First-principles data

- low quartz (SiO2): r2SCAN largest ωLO among the polar modes 1243 cm^-1
- Se3S2 (Cc): r2SCAN and r2SCAN+rVV10 largest ωLO among the polar modes 424 cm^-1
- ThNI (P4/nmm): r2SCAN and r2SCAN+rVV10 largest ωLO among the polar modes 619 cm^-1
- Fe2TlS3 (P21/m): r2SCAN and HSE06 largest ωLO among the polar modes 408 cm^-1
- MnCsO4 (Pnma): r2SCAN largest ωLO among the polar modes 1021 cm^-1
- half-Heusler PtDySb: r2SCAN largest ωLO among the polar modes 154 cm^-1
- monoclinic TaRbO3: r2SCAN largest ωLO among the polar modes 881 cm^-1
- Al4P6S18 (C2): r2SCAN and r2SCAN+rVV10 largest ωLO among the polar modes 638 cm^-1